According to HSE06, an interfacial N dangling bond backed by two Si and one Ga, with H added, in Si3N4 on the polar faces of Al0.25Ga0.75N (a-Si3N4, 1.4 Å from interface 1 on metal-polar Al0.25Ga0.75N(0001)) (remark: one site in one model; one charge is only metastable; the glass itself may hold the carrier; a lower structure may be missing; involves a charge at which the stack's own anions bond to each other; the defect moves or rebonds away from this site; the carrier is trapped on other atoms nearby; this method missed its lab check) has an E_t − E_v (+2/+1), Al0.25Ga0.75N of 0.63 eV.

At the HISS level, a nitrogen dangling bond with three Ga neighbours plus an added F atom, near the interface of SiO2 grown on the polar faces of Al0.25Ga0.75N (N-face Al0.25Ga0.75N(000-1)/SiO2, interface no. 2, 1.1 Å on the Al0.25Ga0.75N side) (remark: one site in one model; a lower structure may be missing; the passivant also bonds to other atoms; a nearby site is lower; a lower state of another sort isn't counted; the same calculation in HSE06 missed its lab check) shows an E_t − E_v (+1/0), Al0.25Ga0.75N of 0.10 eV.